{"formula": "α-cristobalite SiO2(101) slab with single (Q3) silanols at a coverage of 4.9 nm⁻²", "case": "C atom (in a molecule with no bond to the surface; bonded to 2 H, C and P; one of 3 alike) of intact adsorbed PEt3, adsorbed at an areal density of 0.61/nm²", "xc": "r²SCAN+rVV10", "carbon–hydrogen bond length [Å]": 1.09, "bond length d(C-C) [Å]": 1.53, "carbon–phosphorus bond length [Å]": 1.84, "z − z(top heavy atom of the adsorbate-free surface) [Å]": 2.9}